DFT results

Li4AgF5 (space group R-3m) (+3% biaxial strain in the (0001) plane, other dimensions held) was studied in PET-MAD-S 1.6 (machine-learned potential), where its energy relative to the unstrained cell equals 8.451 meV/atom and its mean in-plane stress, positive in tension equals 4.570 GPa.

Co₂NiRuSi₈ (space group C2/m, monoclinic) ((010) plane strained biaxially by -0.5%) was studied in SevenNet-0 (machine-learned potential), where its volume equals 13.5 Å³/atom.

CdO₄Sn₃ (space group P4mm, tetragonal) was studied in LDA, where its mean electron mass equals 1.03 m_e.

Hf₂N₄TiV (space group P2/m, monoclinic) ((001) plane strained biaxially by -1.6%) was studied in MACE-MPA-0 (machine-learned potential), where its energy relative to the unstrained cell equals 6.673 meV/atom and its mean in-plane stress, positive in tension equals -6.489 GPa.

rock-salt titanium nitride (space group Fm-3m, cubic) ((001) plane strained biaxially by +3%) was studied in revPBE, where its calculated band gap equals 0.00 eV. Measurements on unstrained TiN (rock-salt (B1), Fm-3m) find a band gap of 0 eV (a metal, no gap).

Within WC, CaF2-type cobalt disilicide is found to have a density of states within about 0.2 eV of the Fermi level of 0.344 states/eV per atom and a mean Fermi velocity of 7.472 10⁵ m/s.

Cs2TaNbO6 (space group P4/mmm) was studied in LDA (remark: doubtful), where its mean electron mass equals 0.40 m_e.

Within PBEsol, Mg4SnGeSi2O12 (space group P1) is found to have a volume of 11.9 Å³/atom.

Within PBEsol, MgO₂Zn (space group R-3m, rhombohedral) (-3% uniaxial deformation along [0001], cell otherwise fixed) is found to have a mean distance to the nearest neighbour of 2.091 Å, a shortest distance from O to its first shell of neighbours of 2.081 Å and a longest distance from O to its first shell of neighbours of 2.119 Å.

Ge₂Si (space group C2/m, monoclinic) (external pressure of 2 GPa) was studied in PBE (remark: without LO-TO splitting), where its top optical phonon equals 465 cm-1.

Within PBEsol, NiCoSn2 (space group P6/mmm) is found to have an energy of formation of -0.23 eV/atom.

A sheet of ZrSeTe (on the lattice of MoSeTe) was studied in r2SCAN (remark: doubtful), where its work function equals 4.64 eV.